Computed values

Q: What does transition-state theory on optB88-vdW//r²SCAN+rVV10 (no better than guessing on published processes) give for the initial uptake of bis(ethylcyclopentadienyl)ruthenium with no inhibitor on Ru(0001), with a full layer of H in fcc hollows versus methylated amorphous SiO2 (a model of SiOCH), with 2.8 Si-CH3 and 1.4 OH per nm² (under 10 Pa of precursor) (remark: r2SCAN+rVV10 missed its lab check on sticking probabilities; first steps on ideal surfaces, not a film's selectivity; one patch of a glass that a learned potential made; the slab may have a lower form; this approach missed its lab check on selectivity; uptake on H-covered Ru may be too high; uptake on SiOCH may be too high)?
A: The log10 of the uptake rate on H-covered Ru over that on SiOCH (250 °C) is 2.8 and the log10 of the uptake rate on H-covered Ru over that on SiOCH (350 °C) is 1.6.

Task: estimate the PBEsol (partly with r²SCAN force constants) + T-matrix and Boltzmann transport result for In on C's site in 3C-SiC (space group F-43m) (charge +2, 3 unpaired electrons, no free-carrier scattering, 1e20 defects/cm³) (remark: the same calculation in r2SCAN missed its lab check on dopants that give free carriers; the defect's scattering is probably a little low; leaves out scattering by the defect's spin or reorientation; may not be converged in the phonon mesh; from a small supercell, whose images affect the defect strongly).
Answer: κL (300 K, defect IFC perturbation only) 224 W/m-K

Task: estimate the ωB97M-V//r²SCAN+rVV10 result for B₂H₆ adsorbed at the bare (-111) face of monoclinic HfO₂ (coverage 0.76 × 10¹⁴ cm⁻², molecular state) (remark: not checked against measurements; at best metastable, as a reacted form is lower in r2SCAN+rVV10).
Answer: binding energy to the surface (negative if bound) -0.63 eV

Task: estimate the DFT-PBEsol result for Be-doped antipolar orthorhombic Pbca HfO₂ with 9.38% Be on the cation sites and 4.69% charge-compensating O vacancies on the O sites (zero pressure, one Hf₂₉Be₃O₆₁ SQS) (remark: not checked against measurements; the polar phase is strongly distorted; a more distorted form of the stress-free polar phase is lower).
Answer: ΔE relative to the polar Pca2_1 phase -10.1 meV per formula unit

Task: estimate the DLPNO-CCSD(T)/CBS//B3LYP-D4 plus ωB97M-V/SMD solvation with no outer waters and a literature proton hydration energy result for the acid ionization [Cu(OH)₃(H₂O)](aq) ⇌ H⁺(aq) + [Cu(OH)₄]⁻(aq) (remark: the same calculation in ωB97M-V/SMD missed its lab check; the method's mean absolute error on like measurements is 4.4 log units; a large T1 diagnostic).
Answer: pK_a at 25 °C 5.1

Q: What does CCSD(T)//ωB97X-D3(BJ) give for gas-phase TaCl₂(NH₂) fragmenting into TaCl(NH₂) and atomic chlorine (remark: not checked against measurements; a ground state's spin is unsure)?
A: The BDE(0 K) is 4.84 eV.

Task: estimate the r²SCAN ΔSCF on r²SCAN+rVV10 geometries result for a surface Mo atom (bonded to 10 Mo, and to C of the adsorbate; level with the adsorbate-free surface's top heavy atom; one of 2 alike) beside intact adsorbed RuCpEt(CO)2 on bare Mo(110) slab (surface coverage 0.89 nm⁻²) (remark: its lab check passed, but had no case like this).
Answer: Mo 3d5/2 BE (vs. EF, one-point calibration to experiment) 227.56 eV, Mo 3d5/2 BE shift from the substrate signal -0.34 eV, Mo 3d5/2 BE shift from the substrate line (initial-state part only) -0.33 eV and Mo 3d5/2 final-state shift vs. the substrate line -0.01 eV

Task: estimate the DFT-HSE06 result for F on N's site in BN (space group F-43m) (with the pure elements as reservoirs) (remark: not checked against measurements).
Answer: formation energy (EF = Eg/2) 3.87 eV, stable charge state q at midgap EF 2 e, energy of formation for net charge +2 with the electron chemical potential at the VBM -1.92 eV, energy of formation for net charge +1 with the electron chemical potential at the VBM 1.94 eV and energy of formation for net charge 0 with the electron chemical potential at the VBM 6.70 eV

Q: What does transition-state theory on optB88-vdW//r²SCAN+rVV10 give for the reaction O-H* + Mo(NMe2)4 → O-Mo(NMe2)3* + HNMe2 (Mo(NMe2)4 = tetrakis(dimethylamido)molybdenum) at a full inhibitor layer of (dimethylamino)trimethylsilane (bound by SiMe3(NMe2) + H* → SiC3H9* + C2H7N; 2.8 per nm²), less one molecule per cell, on a-SiO₂ (4.1 OH/nm²) (surface cell area 1.45 nm², p = 10 Pa) (remark: not checked against measurements; its electronic state is in doubt; one patch of a glass that a learned potential made; the slab has a lower form; with estimated vibrations)?
A: The Arrhenius-form activation energy for release of the gaseous product from the surface at 250 °C is 0.65 eV and the decadic logarithm of the rate constant for release of the gaseous product from the surface in s⁻¹ at 250 °C is 12.7.

Task: estimate the r²SCAN+rVV10 result for a WS₂-on-MoS₂-on-WS₂ trilayer whose bottom, middle and top layers occupy AbA, BcB and CaC sites (stacking listed bottom to top, anions in uppercase, layers strained to a common in-plane lattice constant) (remark: not checked against measurements).
Answer: lattice parameter a 3.173 Å, in-plane strain εxx = εyy of the WS₂ layer -0.02 %, in-plane strain εxx = εyy of the MoS₂ layer 0.05 %, per-interface interlayer cohesive energy 22.02 meV/Å^2, ΔV (top vacuum − bottom vacuum) -108.5 mV and perpendicular 2D polarization P⊥ (positive from bottom to top) -0.961 pC/m

Task: estimate the r²SCAN-D4//ωB97X-D3(BJ) result for the gas-phase dissociation SiMe(NCO) → SiMe + NCO (remark: not checked against measurements).
Answer: BDE(0 K) 4.69 eV

Q: What does PBE0-D3(BJ)/SMD//B3LYP-D4 give for HBr-induced splitting of InCl₂(H₂O)-SbH₂ (InSb model cluster) at its In–Sb bond under aqueous conditions (1 M pre-complexed etchant, +3 explicit H2O, new metal-ligand bond forms first) (remark: this method missed its lab check; includes the metal's uptake of water; the metal may hold too few waters)?
A: The ΔGRC relative to isolated reactants (T = 25 °C) is 14.9 kJ/mol, the ΔG_TS1 relative to the sum of the isolated reactants (In–Br bond making, T = 25 °C) is 27.0 kJ/mol, the Gibbs free energy at 25 °C of intermediate Int1 (after the metal binds a new ligand other than water, before bond cleavage) referenced to the infinitely separated reactants is -20.4 kJ/mol, the TS2 free energy referenced to the free reactants (H-transfer step, T = 25 °C) is 61.1 kJ/mol, the ΔG(separated reactants → Int2) at 25 °C, with the bond still intact and a new ligand other than water on the metal is 33.1 kJ/mol and the Gibbs free energy change from the isolated reactants to transition state 3 (indium–antimony bond scission) at 25 °C is 41.1 kJ/mol.

Q: What does PBEsol (partly with r²SCAN force constants) + T-matrix and Boltzmann transport give for an As-for-B substitution in zinc-blende BP (charge-neutral) (remark: the same calculation in r2SCAN missed its lab check; rough, as its electronic state depends on the k-points)?
A: The defect concentration for a 10% reduction in lattice thermal conductivity at room temperature is 1.3e+18 cm^-3 and the defect concentration for a 50% reduction in lattice thermal conductivity at room temperature is 2.6e+19 cm^-3.

Q: What does a collision-limit estimate on PBE0-D3(BJ) give for the gas-phase reaction AlEt3(NCMe) → AlEt3 + MeCN (NCMe: acetonitrile) (remark: not checked against measurements)?
A: The log₁₀ of the upper-bound high-pressure-limit rate coefficient in s⁻¹ at 200 °C is 9.1, the log₁₀ of the upper-bound high-pressure-limit rate coefficient in s⁻¹ at 300 °C is 10.6 and the log₁₀ of the upper-bound high-pressure-limit rate coefficient in s⁻¹ at 400 °C is 11.6.

Q: What does r²SCAN+rVV10 give for a 3-atom Pd cluster on bare GaN(10-10) (lowest heaped or upright form)?
A: The closest Pd···Pd contact within the cluster is 2.54 Å, the shortest interatomic distance to N in the surface is 2.12 Å, the net atomic charge summed over the cluster, Bader method is -0.04 e, the net spin magnetization of the cluster by Hirshfeld partitioning is 1.7 μB and the energy to detach the cluster from the support with its shape held frozen (positive if bound) is 4.44 eV.

Task: estimate the RPBE//r²SCAN+rVV10 result for the reaction Ge2H5* → GeH2* + GeH3* (decomposition of an adsorbed fragment; the group's GeH3 moves to a surface Si atom that is bonded to its site, and its Ge atom bonds to a surface Si atom that is bonded to its site) at neighbouring atoms of two dimers in one row (Si-Ge2H5 and Si-H) on otherwise clean Si(001)-2×1 (2.36 nm² cell) (remark: r2SCAN+rVV10 missed its lab check on barriers; a state with two lone dangling bonds may have a lower, spin-polarized form).
Answer: barrier height 0.50 eV and backward reaction barrier 0.33 eV

Task: estimate the rev-vdW-DF2 result for substitutional Ga at the Mo site 0.1 Å below the Mo/Si-terminated (110) surface of tetragonal MoSi₂ (remark: this method missed its lab check on pure metals).
Answer: formation energy of substitutional Ga at the Mo site relative to GaH₃(g) − 3/2 H₂(g) and Mo(s) -0.50 eV and solute segregation energy (zero at the corresponding site 4.6 Å deep, negative where this site is more stable) -3.04 eV

Task: estimate the harmonic transition-state theory on optB88-vdW//rev-vdW-DF2 result for loss of one Br atom from adsorbed WBr₃ to the surface, forming WBr₂* and Br*, on Si-terminated WSi₂(112) in the tetragonal phase (remark: the same calculation in rev-vdW-DF2 missed its lab check on barriers).
Answer: decadic logarithm of the forward rate coefficient in s⁻¹ at 200 °C 10.4, decadic logarithm of the forward rate coefficient in s⁻¹ at 300 °C 10.8, decadic logarithm of the forward rate coefficient in s⁻¹ at 400 °C 11.0 and 300 °C reverse rate constant per site at unit coverages, log10(k/s⁻¹) 8.1

Q: What does PBEsol (partly with r²SCAN force constants) + T-matrix and Boltzmann transport give for a C-for-Sn substitution in rutile SnO₂ (neutral, off-site C, vacancy–interstitial-like, defect concentration 1×10²⁰ cm⁻³, directionally averaged) (remark: the same calculation in r2SCAN missed its lab check)?
A: The 200 K lattice thermal conductivity is 27.0 W/m-K, the 400 K lattice thermal conductivity is 16.2 W/m-K and the 600 K lattice thermal conductivity is 11.7 W/m-K.

Q: What does r²SCAN+rVV10 give for the reaction C6H13S* + H2 → HexSH + H* at a full inhibitor layer of hexanethiol (bound by HexSH → C6H13S* + ½ H2; 5.7 per nm²) on bare Ru(0001) (1.57 nm² cell)?
A: The Bader charge on the reacting S atom in the transition state is -0.27 e.

Q: What does HSE06 + transition-state theory with a kT/h prefactor give for oxygen atom at a regular site near the amorphous Al₂O₃/amorphous InGaZn₄O₇ interface (1.4 Å into the amorphous InGaZn4O7 from interface 2, total charge +1, reaction: O-H → H on another O, sought towards the channel's middle) (remark: one path at one site in one model; not checked against measurements)?
A: The zero-point-corrected log10 of the reverse reaction rate in s⁻¹ at 125 °C is 6.0 and the zero-point-corrected log10 of the reverse reaction rate in s⁻¹ at 400 °C is 9.0.

Task: estimate the DFT-r2SCAN result for an In atom (bonded to 5 O; 2.57 Å from the defect) at an O vacancy holding one H (charge -1; as H on metal; the missing O was bonded to 3 In and 1 Ga; nearest metals Ga at 1.7 Å, In at 2.4 Å, In at 2.6 Å, In at 2.9 Å and In at 3.4 Å) in amorphous In-Ga-Zn oxide (In:Ga:Zn = 3:1:1) (remark: not checked against measurements; a learned potential made the glass; it may ionize in a larger cell; metals trap two of the electrons, and in HSE06 such forms are almost never as stable as charge +1; includes a lasting rearrangement of the glass; without the cell's charged background, about 0.2 eV higher per unit of positive charge; with the core hole its sign may differ).
Answer: initial-state In 1s core-level shift (CLS) from the mean In binding energy in the defect-free film 0.49 eV and change in the atom's initial-state In 1s binding energy on introducing the defect -0.01 eV

Q: What does r²SCAN+rVV10 give for Pca2₁ ZrO₂ with Gd on 12.5% and Nb on 12.5% of the cation sites (zero pressure, one Zr₂₄Gd₄Nb₄O₆₄ SQS)?
A: The mean atomic charge of Gd from Bader analysis is 2.21 e, the mean atomic charge of Zr from Bader analysis is 2.69 e, the mean atomic charge of Nb from Bader analysis is 2.87 e and the mean atomic charge of O from Bader analysis is -1.33 e.

Q: What does RPBE//r²SCAN+rVV10 give for the reaction O-H* + Hf(NEtMe)4 → O-Hf(NEtMe)3* + HNEtMe (first ligand exchange) on hydroxylated wurtzite ZnO(10-10), with 3.0 terminal OH, 3.0 bridging OH and 3.0 H2O per nm² (1.34 nm² surface cell) (remark: r2SCAN+rVV10 missed its lab check on barriers; a barrierless path may exist)?
A: The activation energy from the adsorbed state is 0.00 eV, the transition state energy with respect to the isolated reactants is 1.32 eV and the reverse activation barrier measured from the adsorbed final state is 0.36 eV.

Q: What does r²SCAN+rVV10 on rescaled PBEsol geometries give for the (221) facet of Al₃Sc (L12 structure, unreconstructed, vicinal to (111), lowest-energy edge termination in PBEsol at midway chemical potentials, whose least coordinated atom is Sc with 7 neighbours, with 0.33 more Sc atoms per period than the crystal and its terraces would have) (remark: not checked against measurements)?
A: The work function φ is 4.04 eV.

Q: What does HSE06 on r²SCAN geometries give for an O atom (of a hydroxyl; neighbours Zn at 2.00 Å (which has 4 O), Zn at 2.04 Å (4 O), In at 2.39 Å (6 O); H at 0.967 Å; 0.97 Å from the defect) at an O vacancy holding two H (charge +2; as one H on metal and a hydroxyl; the missing O was bonded to 2 In and 2 Zn; nearest metals In at 2.0 Å, Zn at 2.5 Å, In at 2.8 Å, Zn at 3.1 Å and Zn at 3.5 Å) in amorphous In-Ga-Zn oxide (In:Ga:Zn = 1:1:2) (remark: such values missed their lab check; a learned potential made the glass)?
A: The nuclear quadrupole coupling constant C_Q of ¹⁷O is -6.36 MHz and the asymmetry parameter η of the electric field gradient tensor is 0.23.

Task: estimate the HISS + transition-state theory with r²SCAN prefactors result for interstitial hydrogen in amorphous InGaZnO₄ quenched at 270 K/ps (simulation cell of 168 atoms, sample ID 5) (remark: a learned potential made the glass; the activation energy is too high, to judge by measurements; the highest saddle's energy is only estimated).
Answer: common logarithm of the defect's effective diffusion coefficient in cm² s⁻¹, 100 °C, EF = EC, trapping at charge -1 included -25.5, common logarithm of the defect's effective diffusion coefficient in cm² s⁻¹, 200 °C, EF = EC, trapping at charge -1 included -20.1, common logarithm of the defect's effective diffusion coefficient in cm² s⁻¹, 300 °C, EF = EC, trapping at charge -1 included -16.5 and common logarithm of the defect's effective diffusion coefficient in cm² s⁻¹, 400 °C, EF = EC, trapping at charge -1 included -14.0

Task: estimate the LAK on r²SCAN geometries result for a Ga atom (bonded to 6 O; 3.76 Å from the defect) at an O vacancy (charge 0; the missing O was bonded to 4 In; nearest metals In at 1.7 Å, In at 2.1 Å, In at 2.5 Å, In at 2.6 Å and Ga at 3.8 Å) in amorphous In-Ga oxide (In:Ga = 1:1) (remark: such values missed their lab check; a learned potential made the glass; includes a lasting rearrangement of the glass).
Answer: C_Q (e²qQ/h) of ⁷¹Ga 15.0 MHz

Task: estimate the DFT-HSE06 result for one N atom replacing one O atom in amorphous In-Zn oxide (In:Zn atomic ratio 1:2) (on a threefold-coordinated O site with Zn neighbors at 1.86, 1.90 and 1.90 Å in the pristine host) (remark: a learned potential made the glass; not checked against measurements, and a related check on crystals missed; one site in one model).
Answer: (1+/1-) charge transition level above the VBM 1.83 eV

Task: estimate the optB88-vdW//rev-vdW-DF2 result for the elementary step AlBrCl₂* → AlCl₂* + Br* on the Al-terminated (110) surface of γ-TiAl (remark: the same calculation in rev-vdW-DF2 missed its lab check).
Answer: activation barrier relative to the adsorbed reactant 0.15 eV and transition-state energy relative to the gas-phase reactant -1.89 eV

Q: What does DFT-PBEsol give for a single Cu adatom at a B-type step on Cu(111) with Si in every other edge site (remark: the same calculation in r2SCAN+rVV10 missed its lab check on barriers; the added element's arrangement is assumed)?
A: The migration barrier on the upper terrace, by hopping is 0.106 eV, the energy barrier for hops parallel to the step, at its lower edge is 0.519 eV, the downhill hopping barrier across the step, from the upper edge is 0.346 eV, the ΔEES for the hopping mechanism, ETS(descent) − ETS(terrace) is 0.297 eV, the activation energy for step descent via the exchange mechanism, starting at the upper edge is 0.188 eV and the Ehrlich-Schwoebel (ES) barrier, exchange mechanism, as descent saddle minus terrace saddle is 0.138 eV.

Q: What does ωB97M-V/SMD//B3LYP-D4 give for the second intermediate in the aqueous cleavage of the B-O bond of B(OH)2-OSi(OH)3 (a cluster model of borosilicate glass) by H2F3⁻ (3 further explicit waters, etchant at 1 mol/L, associative path; at this point: adduct)?
A: The WBI of the B–O bond to the leaving group is 0.54, the net atomic charge of the boron centre from intrinsic atomic orbitals is 0.97 e, the partial charge on the leaving oxygen from intrinsic atomic orbital analysis is -0.78 e and the Wiberg index of the B–F bond just formed is 0.73.